Cleavage through a sheet of In on Mo sites in the (100) plane of Mo (Im-3m) (2.52 In per nm² or 1 per 4 primitive cells of the plane, neutral cell, cut between atomic planes 1.58 Å apart) was studied in r2SCAN+rVV10 on r2SCAN geometries (remark: not checked against measurements; r2SCAN probably overstates the clean faces' magnetism), where its change in rigid work of separation per In atom relative to the pure crystal equals -2.86 eV, its maximum traction under rigid separation (estimated at the r2SCAN peak-traction opening) equals 38.9 GPa and its peak traction change Δσ_max/σ_max,0 relative to the pure crystal (estimated at the r²SCAN peak opening) equals -12.8 %.